Calculations on an In atom (bonded to 5 O at 2.07 to 2.27 Å) in amorphous In-Ga-Zn oxide (In:Ga:Zn = 3:1:1) (defect-free, quenched sample 2) with r2SCAN (remark: such values missed their lab check, which had only other elements; a learned potential made the glass) yield a C_Q (e²qQ/h) of ¹¹⁵In of 301 MHz and an asymmetry parameter of the nuclear quadrupole interaction of 0.47. With r²SCAN+rVV10, we obtain for the etch step (*O)3Si(CH3) + HCl(g) → (*O)3SiCl + CH4(g) (HCl replacing CH3) on SiO2 (amorphous, Si-CH3 coverage 4.1 nm⁻²) (reacting Si initially has nearest neighbors O at 1.61, 1.64 and 1.66 Å and C at 1.84 Å and loses its bond to the one at 1.84 Å, 1.45 nm² cell) (remark: not checked against measurements; one patch of a glass that a learned potential made; one site of one small amorphous model) a reactant adsorption energy (negative if bound) of -0.37 eV. With HSE06//r²SCAN+rVV10, we obtain for the reaction O(surface) + 2 HBr(g) → 2 Br(surface) + H2O(g) on initially clean monoclinic ZrO2(-111) with 0.8 O per nm² each replaced by 2 Br (1.33 nm^2 surface supercell) (remark: not checked against measurements) an average reaction energy from zero to this coverage of -2.12 eV. Calculations on a Cl atom (bonded to Mo) of intact adsorbed MoCl5 on Co(0001) (clean surface) (θ = 1.19 nm⁻²) with r²SCAN on r²SCAN+rVV10 geometries (remark: at best metastable, as a reacted form is lower; a charge-transfer final state, so the main line may lie higher) yield a net Bader charge of the core-ionized chlorine atom, core-hole charge included of 0.01 e and an extra electrons in the adsorbate's Bader volumes with the core hole relative to the ground state (overestimate of charge transfer) of 0.86. With a mean-field microkinetic model on rev-vdW-DF2 (worse than guessing on published processes), we obtain for thermal ALD of TiAl on Al-terminated γ-TiAl(110) from TiBr4, then Al(CH3CH(CH2)CH3)3 (doses: 10 Pa for 2 s then 100 Pa for 10 s, with 5 s purges) (remark: this model missed its lab check; saturation is unsure, as dense layers rebuild the surface; growth, off the film's composition, with solid TiH2 favoured; the co-reactant alone keeps depositing its own metal; the outcome rests on a by-product's vapour pressure, which is very unsure) a net Al GPC at 200 °C of 10 atoms/nm² and a net Ti GPC at 200 °C of 3.5 atoms/nm². Calculations on the reaction Mo(CO)6 → Mo(CO)5* + CO on Si0.5Ge0.5(100)-(2×1):H (1 H per dimer atom) (1.22 nm² periodic slab, gas held at 10 Pa) with transition-state theory on rev-vdW-DF2//r²SCAN+rVV10 (remark: not checked against measurements; one random arrangement of the alloy) yield an Arrhenius activation energy of the gaseous product's desorption step, 250 °C of 0.10 eV and a log10(k_des/s⁻¹) of the gaseous product at 250 °C of 12.9. With ωB97X-D3(BJ), we obtain for gaseous GaMe2(iPr)⁻ (doublet, anion of: isopropyldimethylgallium) (remark: the ion is at best metastable) a ZPVE of 4.414 eV. Calculations on gaseous AgCp with PBE0-D3(BJ) yield a smallest Ag-C interatomic distance, central atom to ligand of 2.159 Å, a longest Ag–C coordination distance at the Ag center of 3.427 Å, an IAO atomic charge at the Ag center of 0.52 e and a net atomic charge of the central silver atom by Bader partitioning of 0.37 e. With r²SCAN + transition-state theory with a kT/h prefactor, we obtain for a regular Al-O bond near the interface of Al2O3 on As-terminated In0.5Ga0.5As(001) (1.0 Å into the amorphous Al2O3 from interface 1, the upper As-terminated (001) face of In0.5Ga0.5As against Al2O3, total charge 0, reaction: Al-O + HF → Al-F + H-O) (remark: one path at one site in one model; the bonds that change differ from those named; not checked against measurements) a base-10 logarithm of the zero-point-corrected forward rate in s⁻¹ at 125 °C of -0.1, a base-10 logarithm of the zero-point-corrected forward rate in s⁻¹ at 400 °C of 5.4, a log10(k_reverse [s⁻¹]) at 125 °C, incl. ZPE of 3.8 and a log10(k_reverse [s⁻¹]) at 400 °C, incl. ZPE of 7.7. With RPBE//rev-vdW-DF2, we obtain for CH2C(C)C(C)CH2O(ads) → CH2C(C)C(C)CH2(ads) + O(ads) on Ru(0001) at an O precoverage of 11.8 nm⁻² (cell cross-section 1.02 nm^2) an activation energy from the adsorbed reactant of 0.67 eV, a reverse activation energy relative to the separately adsorbed products of 1.85 eV and an E_TS(covered) − E_TS(clean), both relative to the gas phase of 3.64 eV. With HSE06 on r²SCAN geometries, we obtain for an In atom (bonded to 5 O; 3.36 Å from the defect) at an O vacancy holding one H (charge -1; as H on metal; the missing O was bonded to 1 In and 3 Zn; nearest metals Ga at 1.5 Å, In at 1.8 Å, Zn at 2.5 Å, Zn at 2.6 Å and Zn at 3.3 Å) in amorphous In-Ga-Zn-O (In:Ga:Zn = 1:1:4) (remark: such values missed their lab check, which had only other elements; a learned potential made the glass; metals trap two of the electrons, and in HSE06 such forms are almost never as stable as charge +1) a C_Q (e²qQ/h) of ¹¹⁵In of -170 MHz. With rev-vdW-DF2, we obtain for solid In2(C2H7N2)2(Me)4 (C2H7N2 has SMILES CN(C)[NH-]) (hypothetical P-1 molecular crystal with the packing of its Ga counterpart, primitive cell with Z = 1) (remark: the real compound may be bridged, and far less volatile) a d_avg(In–C) of 2.176 Å, a d_avg(In–N) of 2.259 Å, a nearest C–H distance between neighboring molecules of 2.84 Å, a closest intermolecular C···C contact of 3.46 Å, a closest intermolecular H···H contact of 2.34 Å and a nearest In–C distance between neighboring molecules of 4.35 Å. With r2SCAN, we obtain for substitutional Mg on the Ru site at the Σ5(310)[001] symmetric tilt grain boundary of CsCl-type RuAl (number of solute atoms per unit GB area = 3.55 nm⁻²) a shortest Mg–Al interatomic distance of 2.57 Å, a shortest Mg–Ru interatomic distance of 2.59 Å, a min. Mg-Mg interatomic distance, d_min of 2.98 Å and an expansion normal to the boundary relative to the clean boundary of 0.11 Å. Calculations on an O atom (neighbours Ga at 1.96 Å (which has 4 O), In at 2.21 Å (5 O), In at 2.21 Å (5 O), In at 2.23 Å (6 O)) in amorphous InGaZnO4 of low density (5.53 g/cm³) (defect-free, quenched sample 8) with LAK ΔSCF on r²SCAN geometries (remark: not checked against measurements; a learned potential made the glass) yield an O 1s chemical shift in binding energy, referenced to the average of all O sites in the defect-free film of 0.41 eV. Calculations on the transition state of the gas-phase ligand exchange Si(CH3)3(N(CH3)2) + BH3 → SiH(CH3)2(N(CH3)2) + BH2CH3 (singlet pathway) with ωB97X-D3(BJ) yield a Si···C separation in the bond undergoing cleavage of 1.99 Å, a Si-C Mayer bond order (breaking bond) of 0.74, a B···H separation in the bond undergoing cleavage of 1.21 Å, a B-H Mayer bond order (breaking bond) of 0.77, an interatomic distance R(Si-H) of the incipient bond of 2.09 Å and a Mayer bond order of the incipient Si···H bond of 0.16. With B2GP-PLYP-D3(BJ)//ωB97X-D3(BJ), we obtain for the gas-phase DEA reaction TiCl3Br + e⁻ → TiCl3⁻ + Br (remark: not checked against measurements) a thermochemical reaction threshold ΔE(0 K) of 1.42 eV. Calculations on Cd substitutional at the Sn site of freestanding single-layer 1T-SnSe2 with dielectric-dependent range-separated hybrid r²SCAN (remark: such values missed their lab check) yield a (0/-1) level relative to the valence band maximum of 1.56 eV, a (0/-1) level's depth below the conduction band minimum of 0.80 eV, an ε(0/-1) − E_vac of -5.48 eV, a (-1/-2) level relative to the valence band maximum of 1.84 eV, a (-1/-2) level's depth below the conduction band minimum of 0.53 eV and an ε(-1/-2) − E_vac of -5.21 eV. Calculations on the H_i-N_i defect pair in copper dialuminide (CuAl2) in I4/mcm (structure: θ phase, supercell: 96 sites, pair distance: 4.45 Å, shared host neighbours: none, H coordination: 2 Al, N coordination: 4 Al) with RPBE on rescaled r²SCAN geometries (remark: not checked against measurements) yield a binding energy of the complex (positive if association is favoured) of 0.023 eV. Calculations on an O atom (bonded to 2 In and 1 Ga at 1.83 to 2.11 Å) in indium gallium oxide (amorphous, 2 In per 1 Ga) (melt-quench model no. 1, without defects) with r2SCAN (remark: such values missed their lab check; a learned potential made the glass) yield a NQCC C_Q for ¹⁷O of 5.37 MHz and an asymmetry parameter of the nuclear quadrupole interaction of 0.63. Calculations on the etch step (*Si)2(*SiH)SnF + HF(g) → (*Si)2SnF2 + *SiH2 (HF breaking the Sn-Si dimer bond; Sn in place of the reacting Si atom) on silicon (100) surface in the 2×1 reconstruction with one hydrogen atom at each end of every dimer (supercell cross-section 1.18 nm²) with rev-vdW-DF2//r²SCAN+rVV10 (remark: r2SCAN+rVV10 missed its lab check on barriers) yield an E_a (from the adsorbed state) of 1.28 eV, a ΔE‡ measured from the separated reactants of 0.70 eV and an E_a,rev of 1.19 eV. With r²SCAN+rVV10 with HSE06 band edges, we obtain for interstitial B in 2H-WSe2 in P63/mmc (with the pure elements as reservoirs) (remark: a lower state may be missing; not checked against measurements) a formation energy for E_F in the middle of the band gap of 3.05 eV and a defect charge state q (E_F at midgap) of 0.00 e. With r2SCAN, we obtain for gallium monoarsenide (GaAs) in F-43m (pulled along [111] under a steady isostatic pressure of 4 GPa, otherwise free to deform, stress and strain zeroed after pressurization) a min. phonon freq. (15% tensile strain, small-supercell q-points, excl. Γ acoustic modes, imaginary if < 0) of 2.04 THz. With B2GP-PLYP-D3(BJ)//ωB97X-D3(BJ), we obtain for the gas-phase electron-impact dissociative ionization e + CClBr2I → CClBr2⁺ + I + 2e (remark: this method's mean absolute error is over its lab check's limit) a thermochemical reaction threshold ΔE(0 K) of 9.48 eV. With transition-state theory on rev-vdW-DF2//r²SCAN+rVV10, we obtain for the reaction HfCp(NMe2)3 → C11H22HfN3* + H* (by C-H scission; HfCp(NMe2)3 = (cyclopentadienyl)tris(dimethylamido)hafnium) at a full inhibitor layer of HCOOH (bound by HCOOH → CHO2* + ½ H2; 7.4 per nm²) on bare W(110) slab (1.48 nm² periodic slab, gas held at 10 Pa) (remark: not checked against measurements; the inhibitors move aside, over an unknown barrier; with estimated vibrations) an Arrhenius E_a of the reaction from the adsorbed state at 250 °C of 1.26 eV, a log10 of the forward rate constant from the adsorbed state (s⁻¹) at 250 °C of 0.9, a decadic logarithm of the reverse reaction rate constant, k in s⁻¹, at 250 °C of 7.6 and a log10 of the reaction probability per surface collision at 250 °C of -15.6. Calculations on the substitutionally Pb-doped Σ5 (210)[001] symmetric tilt GB in fcc Cu (one lead atom for every 0.14 nm² of grain boundary, elongated normal to it at 0 K with transverse dimensions constrained, 30-site bicrystal of least width 3.6 Å, boundaries separated by 12 Å, strain based on the clean bicrystal's length, positive values tensile) with PBEsol yield a normal stress σ at a strain of 18% of 9.5 GPa, a normal stress σ at a strain of 21% of 10.2 GPa and a normal stress σ at a strain of 22.5% of 10.4 GPa. Calculations on a wurtzite GaN (11-20) slab model (space group P63mc, 10 cation layers, no substrate) (double-sided HCl adsorption, 1 per side per 29 Å² cell) with one-shot HSE06 on r²SCAN+rVV10 orbitals and geometries (remark: not checked against measurements; sensitive to the arrangement of H) yield a shift in bulk-based ionization potential from the bare-slab value (averaged over both surfaces) of 1.12 eV. With r²SCAN with HSE06 band edges, we obtain for interstitial Ru in ScAl7N8 in Cm (an ordered alloy, in the growth that favours it most, with chemical potentials relative to the elements of 0 eV for Ru) (remark: a lower state may be missing; an unsure finite-size correction; not checked against measurements) a formation energy in the +4 charge state with the Fermi level at the valence band maximum of -0.24 eV, a formation energy in the +3 charge state with the Fermi level at the valence band maximum of -0.34 eV, a formation energy in the +2 charge state with the Fermi level at the valence band maximum of 0.87 eV and a formation energy for E_F in the middle of the band gap of 6.21 eV. With HSE06 on r²SCAN geometries, we obtain for a Zn atom (bonded to 5 O at 2.05 to 2.18 Å) in gallium zinc oxide (amorphous, 1 Ga per 5 Zn) (melt-quench model no. 1, without defects) (remark: such values missed their lab check; a learned potential made the glass) a ⁶⁷Zn C_Q of 15.8 MHz. Calculations on interstitial Mo inside the layer in free-standing monolayer 2H-MoS2 with r²SCAN+rVV10 (remark: the same atoms are lower as another defect; not checked against measurements) yield a binding energy of the free neutral atom to the sheet (positive if bound) of 1.68 eV. With RPBE, we obtain for the Si adatom on Si-terminated CuAl2-type Ta2Si(211) (top atoms shifted to the lowest form found in the cut's own cell) (remark: the same calculation in r2SCAN missed its lab check on pure metals' adatoms; a lower path may exist; this form of the face wouldn't be stable in equilibrium) a migration energy barrier transverse to [-111] of 1.63 eV. Calculations on the first transition state in the aqueous cleavage of the Si-N bond of Si(NH2)2F-NHSiH3 (a cluster model of silicon nitride) by F⁻ (4 further explicit waters, etchant at 1 mol/L, associative path; at this point: Si-O forms and H transfer) with B3LYP-D4/C-PCM yield a d(Si–N) for the bond to the leaving group of 1.740 Å, a magnitude of the imaginary vibrational frequency of 78 cm-1, a silicon–oxygen separation along the forming bond of 2.472 Å and an entering group–reaction centre–leaving group angle of 81 °. With ωB97M(2) with measured sublimation enthalpies and rev-vdW-DF2's formation energy of the solid, we obtain for the reaction Cu(hfac)2(g) + 3 Al(CH3)3(g) → CuAl(s) + 2 Al(hfac)(CH3)2(g) + 5 CH3(g) (hfac: hexafluoroacetylacetonate) (remark: the same calculation in ωB97M-V missed its lab check) a ΔH_r at 298 K of 3.48 eV.